AuCu3-type ScGa3 by r2SCAN => density 6.24 g/cc, decomposition energy (negative if stable) -45 meV per atom, atomization energy per atom 3.65 eV per atom, electronic density of states at the Fermi level N(E_F) 0.43 per eV per atom
CrAu4 (I4/m, #87) by r2SCAN => density 16.31 g/cc, decomposition energy (negative if stable) -5 meV per atom, atomization energy per atom 3.49 eV per atom, electronic density of states at the Fermi level N(E_F) 0.25 per eV per atom
Ti4CdC3 (P63/mmc, #194) by r2SCAN => density 5.62 g/cc, decomposition energy (negative if stable) 8 meV per atom, atomization energy per atom 6.17 eV per atom, electronic density of states at the Fermi level N(E_F) 0.26 per eV per atom
CeRuRh (Imma) by r2SCAN => density 10.72 g/cc, decomposition energy (negative if stable) 45 meV per atom, atomization energy per atom 5.74 eV per atom, electronic density of states at the Fermi level N(E_F) 1.26 per eV per atom
Y12Zr12ON18 (C2/m, #12), spin-unpolarized by r2SCAN => density 6.25 g/cc, atomization energy per atom 6.57 eV per atom, electronic density of states at the Fermi level N(E_F) 0.368 per eV per atom
Mo4Cr3 (I4/mmm, #139) by r2SCAN => density 8.88 g/cc, decomposition energy (negative if stable) 144 meV per atom, atomization energy per atom 4.57 eV per atom, electronic density of states at the Fermi level N(E_F) 0.28 per eV per atom
Sr3GaGe3 (C2/m, #12) by r2SCAN+rVV10 => density 4.94 g/cc, decomposition energy (negative if stable) 50 meV per atom, atomization energy per atom 3.66 eV per atom, electronic density of states at the Fermi level N(E_F) 0.24 per eV per atom
Hf2CuGe2 (P4/mbm, #127) by r2SCAN => density 11.12 g/cc, decomposition energy (negative if stable) 125 meV per atom, atomization energy per atom 5.39 eV per atom, electronic density of states at the Fermi level N(E_F) 0.23 per eV per atom
Mo5GeB2 (I4/mcm, #140) by r2SCAN => density 9.27 g/cc, decomposition energy (negative if stable) 27 meV per atom, atomization energy per atom 5.87 eV per atom, electronic density of states at the Fermi level N(E_F) 0.60 per eV per atom
Y2Se2S (Immm, #71) by r2SCAN+rVV10 => density 4.45 g/cc, decomposition energy (negative if stable) 37 meV per atom, atomization energy per atom 5.67 eV per atom
Bi8IrSi7O28 (P1) by r2SCAN => density 6.86 g/cc, decomposition energy (negative if stable) 98 meV per atom, atomization energy per atom 5.18 eV per atom
Pb31RuSe32 (Fmm2, #42) by r2SCAN+rVV10 => density 8.21 g/cc, decomposition energy (negative if stable) 40 meV per atom, atomization energy per atom 3.58 eV per atom
Y3RuCu2 (P4/mmm) by r2SCAN => density 6.71 g/cc, decomposition energy (negative if stable) 6 meV per atom, atomization energy per atom 4.69 eV per atom, electronic density of states at the Fermi level N(E_F) 0.57 per eV per atom
NiNb2O6 (P42/mnm) by r2SCAN+U+rVV10 => density 5.59 g/cc, decomposition energy (negative if stable) 32 meV per atom
W11Al4 (P42/mnm, #136) by r2SCAN => density 15.33 g/cc, decomposition energy (negative if stable) 55 meV per atom, atomization energy per atom 6.83 eV per atom, electronic density of states at the Fermi level N(E_F) 0.52 per eV per atom
Ca5Tl2Bi6 (Pbam) by r2SCAN+rVV10 => density 7.52 g/cc, decomposition energy (negative if stable) 32 meV per atom, atomization energy per atom 3.09 eV per atom, electronic density of states at the Fermi level N(E_F) 0.17 per eV per atom
Ca3Pd2 (R-3, #148) by r2SCAN => density 4.29 g/cc, decomposition energy (negative if stable) -20 meV per atom, atomization energy per atom 3.52 eV per atom, electronic density of states at the Fermi level N(E_F) 0.37 per eV per atom
Ta16W16Ni (R-3m, #166), spin-unpolarized by r2SCAN => density 17.68 g/cc, atomization energy per atom 7.76 eV per atom, electronic density of states at the Fermi level N(E_F) 0.724 per eV per atom
MgZr31Ga16 (Fmm2, #42) by r2SCAN => density 6.74 g/cc, decomposition energy (negative if stable) 18 meV per atom, atomization energy per atom 5.16 eV per atom, electronic density of states at the Fermi level N(E_F) 0.86 per eV per atom
Cu2HgIn2S5 (Cm, #8) by r2SCAN => density 5.39 g/cc, decomposition energy (negative if stable) 13 meV per atom, atomization energy per atom 3.32 eV per atom
AuCd2 (Fm-3m, #225) by r2SCAN => density 10.18 g/cc, decomposition energy (negative if stable) 8 meV per atom, atomization energy per atom 2.04 eV per atom, electronic density of states at the Fermi level N(E_F) 0.38 per eV per atom
La2IrO6 (P21/c, #14) by r2SCAN => density 7.12 g/cc, decomposition energy (negative if stable) -31 meV per atom, atomization energy per atom 6.03 eV per atom
La5ThTaO12 (P1, #1), spin-unpolarized by r2SCAN => density 7.12 g/cc, atomization energy per atom 7.29 eV per atom
BeZnGe2As4 (I-4, #82) by r2SCAN => density 5.10 g/cc, decomposition energy (negative if stable) 9 meV per atom, atomization energy per atom 3.29 eV per atom
VCo (Cmmm), no spin by r2SCAN => density 7.97 g/cc, atomization energy per atom 4.71 eV per atom, electronic density of states at the Fermi level N(E_F) 1.226 per eV per atom
Ba13Nb14O42 (P-1, #2) by r2SCAN => density 6.53 g/cc, decomposition energy (negative if stable) 0 meV per atom, atomization energy per atom 6.54 eV per atom, electronic density of states at the Fermi level N(E_F) 0.24 per eV per atom
Zr2NiP (P21/m, #11) by r2SCAN => density 6.76 g/cc, decomposition energy (negative if stable) -34 meV per atom, atomization energy per atom 5.93 eV per atom, electronic density of states at the Fermi level N(E_F) 0.59 per eV per atom
Mn3Fe3Ga2 (Pmmm, #47) by r2SCAN => density 7.50 g/cc, decomposition energy (negative if stable) 35 meV per atom, atomization energy per atom 3.78 eV per atom, electronic density of states at the Fermi level N(E_F) 0.40 per eV per atom
Ca2BiScO6 (P21/c, #14) by r2SCAN => density 5.56 g/cc, decomposition energy (negative if stable) -24 meV per atom, atomization energy per atom 5.42 eV per atom
Ni2PtSi4 (Pnma, #62) by r2SCAN => density 7.32 g/cc, decomposition energy (negative if stable) 157 meV per atom, atomization energy per atom 5.14 eV per atom, electronic density of states at the Fermi level N(E_F) 0.34 per eV per atom
Hf6RuSb2 (P-62m, #189) by r2SCAN => density 12.45 g/cc, decomposition energy (negative if stable) 15 meV per atom, atomization energy per atom 6.05 eV per atom, electronic density of states at the Fermi level N(E_F) 0.64 per eV per atom
GdMoB4 (Pbam, #55) by r2SCAN => density 7.65 g/cc, decomposition energy (negative if stable) -32 meV per atom, atomization energy per atom 6.37 eV per atom